compound  symmetry  system  theory  remark  result
WMoO6  P4mm, No. 99  -  HSE03  -  theoretical smallest direct gap 0.986 eV
TaWCrC  P-3m1  -2.4% uniaxial strain along [0001]  vdW-DF-cx  -  density of states within about 0.2 eV of the Fermi level 0.756 states/eV per atom
NbTa2K3O9  P4/mmm, No. 123  +4.5% shear strain between [100] and [001]  DFT (PBEsol)  -  mean electron effective mass 0.40 m_e
NiRuSi4  P4/mmm, No. 123  -  DFT (r2SCAN)  -  density of states within about 0.2 eV of the Fermi level 0.338 states/eV per atom
MoSe2  -  two-dimensional structure, on the lattice of MoS2  DFT (PBE)  -  ionization energy 5.12 eV
La2ZnTi3O10  I-4m2  -  SevenNet-l3i5 (machine-learned potential)  -  volume 12.7 Å³/atom
W3MoS6Te2  Pm  +1.5% biaxial strain in the (001) plane, other dimensions held  r2SCAN+D3(BJ)  -  mean distance to the nearest neighbour 2.460 Å; shortest distance from Mo to its first shell of neighbours 2.417 Å; longest distance from Mo to its first shell of neighbours 2.712 Å
Rb2MgZnF6  P4/mmm  +1.5% biaxial strain in the (001) plane  DFT (PBEsol)  -  mean electron effective mass 0.52 m_e
In  I41/amd, No. 141  -  DFT (PBEsol)  without LO-TO splitting  highest zone-center phonon frequency 120 cm-1
Pd2GeSi  Pmn21, No. 31  -  DFT (PBE)  doubtful: it includes the strain energy of another functional's geometry  formation energy -0.47 eV/atom
GeSi5C6  Cm, No. 8  -  DFT (PBEsol)  -  mean electron effective mass 0.29 m_e
SiGe  P-3m1, No. 164  -2.4% biaxial strain in the (0001) plane  GFN1-xTB (tight binding)  -  volume 22.3 Å³/atom
GaEu3O  Pm-3m, No. 221  -  r2SCAN+rVV10  doubtful  density of states within about 0.2 eV of the Fermi level 1.635 states/eV per atom; spin polarisation near the Fermi level 46.85 %
Cu3O2Se  P-6m2, No. 187  at 7.5 GPa  DFT (PBEsol)  -  volume 12.6 Å³/atom
Ti4Si3Ge  Pmmm, No. 47  -  DFT (LDA)  -  density of states within about 0.4 eV of the Fermi level 0.649 states/eV per atom
Co8W3Ti  P-4m2, No. 115  on the lattice of TiNb3Co8  DFT (PBEsol)  -  mean distance to the nearest neighbour 2.454 Å; mean distance from the W site to its 16 nearest neighbours 2.769 Å
Ag3Co2  R-3m, No. 166  -  DFT (PBEsol)  -  density of states within about 0.2 eV of the Fermi level 1.045 states/eV per atom; spin polarisation near the Fermi level -72.92 %; largest spin moment on one atom 1.788 μB
Ni6BSi2  P-62m, No. 189  +1.5% shear strain between [1-100] and [11-20]  SevenNet-l3i5 (machine-learned potential)  -  energy relative to the unstrained cell 0.462 meV/atom; shear stress 0.960 GPa
ZnMgO2  P3m1, No. 156  -  DFT (PBEsol)  -  formation energy -2.07 eV/atom
Ru2GeSi  P21/m, No. 11  -  MACE-MPA-0 (machine-learned potential)  without LO-TO splitting  highest zone-center phonon frequency 361 cm-1
Ni2Pt3Co  P2/m, No. 10  -  DFT (PBE)  -  theoretical band gap 0.00 eV
AlCuAgPt  Pmmm, No. 47  +0.8% uniaxial strain along [010]  DFT (r2SCAN)  -  longest distance from Pt to its first shell of neighbours 2.861 Å; mean transverse strain -0.368 %
ZrTe2  P-3m1, No. 164  -  PBE+D3(BJ)  -  volume 28.1 Å³/atom
AlGaO3  Cm, No. 8  +2% biaxial strain in the (001) plane  DFT (PBEsol)  -  volume 10.3 Å³/atom